DFT results

compound	case	functional	remark	atoms-in-molecules (AIM) charge on helium [e]	maximum host-atom displacement [Å]	strain energy stored in the glass [eV]
amorphous La2Si2O7	one He atom, at one cell's bottleneck, in a ring of 3 La, 1 Si and 4 O atoms, centred 1.54 Å from the nearest atom of the undisturbed glass, closest contact He to O 2.30 Å, at the transition state	r²SCAN+rVV10	a learned potential made the glass; bonds of the glass change	-0.03	0.84	0.33